Simulation summary

monoclinic HfO2 in P21/c, Mg_Hf-C_O, lowest-energy structure taken separately for each charge by HSE06 (remark: not checked against measurements) → relaxation volume (charge +1, Fermi level at the valence band top) -1.1 Å³, relaxation volume (charge +1, Fermi level at the conduction band bottom) -1.0 Å³
fcc Ir in Fm-3m, Re on Ir's site by RPBE (remark: the same calculation in PBEsol missed its lab check) → relaxation volume 0.2 Å³, slope of the formation energy with tensile biaxial strain in the (111) plane -7 meV/%, slope of the formation energy with tensile strain under uniaxial stress along [100] -2 meV/%
diamond cubic Si in Fd-3m, point defect Rh_Si, lowest-energy structure taken separately for each charge by r2SCAN (remark: the spin is unsure) → relaxation volume (charge -1, Fermi level at the valence band top) -5.2 Å³, relaxation volume (charge -1, Fermi level at the conduction band bottom) -2.3 Å³, slope of the formation energy with tensile biaxial strain in the (001) plane (charge -1, Fermi level at the valence band top, minimum over orientations) -41 meV/%, slope of the formation energy with tensile biaxial strain in the (001) plane (charge -1, Fermi level at the valence band top, maximum over orientations) 80 meV/%, slope of the formation energy with tensile strain under uniaxial stress along [110] (charge -1, Fermi level at the valence band top, minimum over orientations) -108 meV/%, slope of the formation energy with tensile strain under uniaxial stress along [110] (charge -1, Fermi level at the valence band top, maximum over orientations) 70 meV/%
2H-AlN, point defect Ge_N, lowest-energy structure taken separately for each charge by DD-r2SCAN (remark: not checked against measurements) → relaxation volume (charge -1, Fermi level at the valence band top) 19.9 Å³, relaxation volume (charge -1, Fermi level at the conduction band bottom) 12.9 Å³, slope of the formation energy with tensile biaxial strain in the (001) plane (charge -1, Fermi level at the valence band top) -535 meV/%, slope of the formation energy with tensile strain under uniaxial stress along [100] (charge -1, Fermi level at the valence band top) -191 meV/%
zinc-blende ZnS in F-43m, Cu on Zn's site, in its lowest form at each charge by DD-r2SCAN (remark: not checked against measurements) → relaxation volume (charge -1, Fermi level at the valence band top) -4.3 Å³, relaxation volume (charge -1, Fermi level at the conduction band bottom) -14.2 Å³, slope of the formation energy with tensile biaxial strain in the (001) plane (charge -1, Fermi level at the valence band top) 17 meV/%, slope of the formation energy with tensile strain under uniaxial stress along [110] (charge -1, Fermi level at the valence band top) 9 meV/%
zincblende GaP, point defect Si_i, most stable configuration on the diffusion path by PBEsol (remark: a rival form or path lies close; not checked against measurements) → relaxation volume (charge 0) 22.4 Å³
CsCl-type RuAl, point defect Y_Ru by RPBE (remark: not checked against measurements) → relaxation volume 15.0 Å³, slope of the formation energy with tensile biaxial strain in the (001) plane -192 meV/%, slope of the formation energy with tensile strain under uniaxial stress along [100] -66 meV/%
4H-SiC, point defect F_C, lowest-energy structure taken separately for each charge by DD-r2SCAN (remark: not checked against measurements) → relaxation volume (charge +1, Fermi level at the valence band top) 4.4 Å³, relaxation volume (charge +1, Fermi level at the conduction band bottom) 4.9 Å³, slope of the formation energy with tensile biaxial strain in the (001) plane (charge +1, Fermi level at the valence band top) -101 meV/%, slope of the formation energy with tensile strain under uniaxial stress along [100] (charge +1, Fermi level at the valence band top, minimum over orientations) -103 meV/%, slope of the formation energy with tensile strain under uniaxial stress along [100] (charge +1, Fermi level at the valence band top, maximum over orientations) 84 meV/%
cubic Mo3Si in Pm-3n, substitutional H (H_Si) in the off-centre configuration by r2SCAN → relaxation volume (216-site supercell) -2.9 Å³, distance from the defect atom to the nearest Mo atom 1.97 Å, displacement of the H defect atom from the center of its site 1.13 Å, Bader charge of the H defect atom -0.38 e
sinoite (Si2N2O), point defect Mn_Si, lowest-energy structure taken separately for each charge by DD-r2SCAN (remark: not checked against measurements) → relaxation volume (charge 0) 3.9 Å³
HfZrO4 in Pc, Al on Zr's site next to a vacancy of O, an ordered alloy, in its lowest form at each charge by HSE06 (remark: not checked against measurements) → relaxation volume (charge -1, Fermi level at the valence band top) -6.2 Å³, relaxation volume (charge -1, Fermi level at the conduction band bottom) -7.9 Å³, slope of the formation energy with tensile biaxial strain in the (001) plane (charge -1, Fermi level at the valence band top) 83 meV/%, slope of the formation energy with tensile strain under uniaxial stress along [100] (charge -1, Fermi level at the valence band top) 27 meV/%
InGaZnO4 in P2/m, N on O's site next to a vacancy of In, with its cations ordered, in its lowest form at each charge by DD-r2SCAN (remark: depends on the cell's size; not checked against measurements) → relaxation volume (charge +2, Fermi level at the valence band top) 13.4 Å³, relaxation volume (charge +2, Fermi level at the conduction band bottom) 20.7 Å³, slope of the formation energy with tensile biaxial strain in the (001) plane (charge +2, Fermi level at the valence band top) 222 meV/%, slope of the formation energy with tensile strain under uniaxial stress along [100] (charge +2, Fermi level at the valence band top) -14 meV/%
cubic C in Fd-3m, As_C-Al_C, lowest-energy structure taken separately for each charge by r2SCAN (remark: the pair may not be bound) → relaxation volume (charge 0) 20.5 Å³, slope of the formation energy with tensile biaxial strain in the (001) plane (charge 0) -1028 meV/%, slope of the formation energy with tensile strain under uniaxial stress along [110] (charge 0, minimum over orientations) -569 meV/%, slope of the formation energy with tensile strain under uniaxial stress along [110] (charge 0, maximum over orientations) -445 meV/%
alpha-quartz SiO2, point defect Pt_i, lowest-energy structure taken separately for each charge by DD-r2SCAN (remark: not checked against measurements) → relaxation volume (charge 0) 24.7 Å³, slope of the formation energy with tensile biaxial strain in the (001) plane (charge 0) -100 meV/%, slope of the formation energy with tensile strain under uniaxial stress along [100] (charge 0, minimum over orientations) -76 meV/%, slope of the formation energy with tensile strain under uniaxial stress along [100] (charge 0, maximum over orientations) -20 meV/%
tetragonal WSi2 in I4/mmm, point defect V_W by r2SCAN → relaxation volume (225-site supercell) -3.0 Å³, distance from the vacant site to the nearest Si atom 2.54 Å
cubic Cu in Fm-3m, V_Cu-Ta_Cu, most stable configuration on the diffusion path by RPBE (remark: a rival form or path lies close; the same calculation in PBEsol missed its lab check) → relaxation volume 2.2 Å³
Al2Lu in Fd-3m, Lu vacancy by r2SCAN → relaxation volume (192-site supercell) -3.7 Å³, distance from the vacant site to the nearest Lu atom 3.17 Å
CuAu-I ordered InGaAs2 in P-4m2, H_i-Si_In, ordered alloy, ground-state structure in each charge state by DD-r2SCAN (remark: the pair may not be bound; not checked against measurements) → relaxation volume (charge +2, Fermi level at the valence band top) 3.3 Å³, relaxation volume (charge +2, Fermi level at the conduction band bottom) 35.2 Å³, slope of the formation energy with tensile biaxial strain in the (001) plane (charge +2, Fermi level at the valence band top) -104 meV/%, slope of the formation energy with tensile strain under uniaxial stress along [100] of the tetragonal cell (charge +2, Fermi level at the valence band top, minimum over orientations) -69 meV/%, slope of the formation energy with tensile strain under uniaxial stress along [100] of the tetragonal cell (charge +2, Fermi level at the valence band top, maximum over orientations) -34 meV/%
cubic NiAl in Pm-3m, fluorine diffusing interstitially, F surrounded by 3 Al and 2 Ni at the rate-determining saddle point for three-dimensional diffusion by r2SCAN (remark: rough, from a coarse k-mesh) → relaxation volume 13.5 Å³
anatase TiO2 in I41/amd, N on O's site next to N on O's site, in its lowest form at each charge by r2SCAN (remark: the pair may not be bound; not checked against measurements) → relaxation volume (charge -2, Fermi level at the valence band top) 3.3 Å³, relaxation volume (charge -2, Fermi level at the conduction band bottom) 4.4 Å³, slope of the formation energy with tensile biaxial strain in the (001) plane (charge -2, Fermi level at the valence band top) -175 meV/%, slope of the formation energy with tensile strain under uniaxial stress along [100] (charge -2, Fermi level at the valence band top) -71 meV/%
C-type Y2O3, point defect Cl_O, lowest-energy structure taken separately for each charge by HSE06 (remark: not checked against measurements) → relaxation volume (charge -1, Fermi level at the valence band top) 16.8 Å³, relaxation volume (charge -1, Fermi level at the conduction band bottom) 12.2 Å³
cubic Au in Fm-3m, point defect Pd_Au by r2SCAN → relaxation volume (216-site supercell) -3.0 Å³, distance from the defect atom to the nearest Au atom 2.89 Å, Bader charge of the Pd defect atom 0.08 e
bixbyite In2O3 in Ia-3, point defect Tc_In, lowest-energy structure taken separately for each charge by HSE06 (remark: not checked against measurements) → relaxation volume (charge +2, Fermi level at the valence band top) -3.9 Å³, relaxation volume (charge +2, Fermi level at the conduction band bottom) 8.0 Å³
monoclinic Ga2O3, point defect Pd_i, most stable configuration on the diffusion path by PBEsol (remark: not checked against measurements) → relaxation volume (charge 0) 17.4 Å³